DFT results

SnSi4Ge2C [Cm] | r²SCAN+SOC | formation energy per atom 0.26 eV atom⁻¹
PbSe₄Sr₃ [P4/mmm] | hybrid DFT (HSE06) (remark: doubtful: it includes the strain energy of another functional's geometry) | formation energy per atom -1.85 eV atom⁻¹
Hf2PdAl3 [R-3m] | DFT (r2SCAN) | formation energy per atom -0.68 eV atom⁻¹
GePd₂SiTi₂ [R3m] | TM (remark: doubtful: it includes the strain energy of another functional's geometry) | formation energy per atom -0.60 eV atom⁻¹
As₂BeMgP₂Pb₂ [P1] | DFT (PBEsol) | formation energy per atom -0.03 eV atom⁻¹
Cd₃SSe₂ [P3m1] | DFT (PBEsol) | formation energy per atom -0.59 eV atom⁻¹
HfNbTe₆Zr [P3m1] | DFT (r2SCAN) (remark: doubtful: it includes the strain energy of another functional's geometry) | formation energy per atom -0.83 eV atom⁻¹
Pt₂SSe₄TaTe [Cm] | rVV10 | formation energy per atom -0.41 eV atom⁻¹
AgBa₂Sb [Fm-3m] | PET-MAD-S 1.6+D3(BJ) (machine-learned potential) | formation energy per atom -0.89 eV atom⁻¹
Cl₆InLiNa₂ [R3] | DFT (PBEsol) | formation energy per atom -1.60 eV atom⁻¹
BIn₄P₅ [I-4m2] | PET-MAD-S 1.6 (machine-learned potential) | formation energy per atom -0.15 eV atom⁻¹
Y4Ir2AgAuC2 [I4/mmm] | hybrid DFT (HSE06) (remark: doubtful: it includes the strain energy of another functional's geometry) | formation energy per atom -0.73 eV atom⁻¹
AsMo₂P [Pmc2₁] | hybrid DFT (HSE06) | formation energy per atom -0.45 eV atom⁻¹
AuGaMg₆ [I4/mmm] | OFR2 | formation energy per atom -0.17 eV atom⁻¹
CuRu [P4mm] | PET-OMat-S (machine-learned potential) | formation energy per atom 0.24 eV atom⁻¹
CoGa₂Mn₃W₂ [I4mm] | DFT (PBEsol) | formation energy per atom -0.13 eV atom⁻¹
BeSeTe₂Zn₂ [P3m1] | PET-OMat-S+D3(BJ) (machine-learned potential) | formation energy per atom -0.44 eV atom⁻¹
GePd₃Si₂Ti₃ [P-62m] | PET-OMat-S (machine-learned potential) | formation energy per atom -0.75 eV atom⁻¹
Ag₂Na₂S₄Th [C2/m] | DFT (r2SCAN) | formation energy per atom -1.29 eV atom⁻¹
As₂BaHfO₈ [C2/m] | WC (remark: doubtful: it includes the strain energy of another functional's geometry) | formation energy per atom -2.19 eV atom⁻¹
Mn2P [P4/nmm] | PET-OMat-S (machine-learned potential) (remark: not the ground state) | formation energy per atom -0.49 eV atom⁻¹
InN₂V₄Zn [P-6m2] | DFT (LDA) | formation energy per atom -0.87 eV atom⁻¹
Co₂InPdSb [P3m1] | MACE-MPA-0 (machine-learned potential) | formation energy per atom -0.09 eV atom⁻¹
AlFe₂ [I4/mcm] | hybrid DFT (HSE06) | formation energy per atom 0.12 eV atom⁻¹
In2AlPAs2 [P3m1] | DFT (PBEsol) | formation energy per atom -0.27 eV atom⁻¹
C₂HfMo₃N₄Zr₂ [Amm2] | PET-OMat-S (machine-learned potential) | formation energy per atom -0.76 eV atom⁻¹
As₃GaIn₃Sb [R3m] | DFT (PBEsol) | formation energy per atom -0.18 eV atom⁻¹
Mo₅NbTi₂ [I4/mmm] | hybrid DFT (HSE06) (remark: doubtful: it includes the strain energy of another functional's geometry) | formation energy per atom -0.05 eV atom⁻¹
Cd₄Se₅TeZn₂ [Cm] | r²SCAN-L (remark: doubtful: it includes the strain energy of another functional's geometry) | formation energy per atom -0.69 eV atom⁻¹
AlBa₂Zn [P4/mmm] | mBEEF | formation energy per atom -0.11 eV atom⁻¹
AuNiPdTi [I-4m2] | DFT (r2SCAN) | formation energy per atom -0.46 eV atom⁻¹
Al₄In₂N₅P [P3m1] | DFT (PBEsol) | formation energy per atom -0.69 eV atom⁻¹